formula	symmetry	system	method	remark	result
Na4SSe	P4/mmm	(101) surface, 15.3 Å film	PBE+D3(BJ)	doubtful: it includes the strain energy of another functional's geometry	surface energy 0.4 J/m²
Cu$_2$SrSb$_2$	No. 129	neutral copper vacancy (5-fold site), 30-atom cell	DFT (PBE)	-	density of states within about 0.4 eV of the Fermi level 0.331 states/eV per atom
MoTiS$_4$	No. 8	2D form, 2 layers	r2SCAN+rVV10	-	work function 6.3 eV
HfSnO$_4$	No. 65	(100) surface plane, 13.5 Å film	DFT (PBEsol)	-	surface energy 1.0 J/m²
Ni$_2$HfSi$_2$	No. 139	cobalt replacing nickel, 1 in 10	DFT (PBEsol)	-	density of states within about 0.4 eV of the Fermi level 0.557 states/eV per atom
NbYO$_4$	No. 13	(001) surface plane, 7.9 Å film	DFT (PBEsol)	-	mean distance to the nearest neighbour 1.934 Å; distance between the film's outermost nuclei 7.207 Å; shortest distance between two atoms 1.831 Å
Hf2ZrS6	-	sheet	WC	-	electron affinity 5.3 eV
In$_2$Au	No. 129	(100) surface plane, 3.5 Å film	DFT (PBEsol)	-	work function 4.0 eV
ZnSe	-	(110) film, about 8 Å thick	HSE06 hybrid DFT	-	ionization potential 6.3 eV
Rh$_6$YLaB$_2$	No. 123	-	DFT-LDA	doubtful	density of states within about 0.4 eV of the Fermi level 0.534 states/eV per atom
galena (PbS)	No. 225	arsenic replacing sulfur, 1 in 16	DFT (PBE)	-	substitution energy 1.7 eV
CoFeB$_2$	No. 26	(010) surface plane, 3.9 Å film	PW91	-	density of states within about 0.2 eV of the Fermi level 0.908 states/eV per atom; spin polarisation near the Fermi level -79.44 %; largest spin moment on one atom 2.255 μB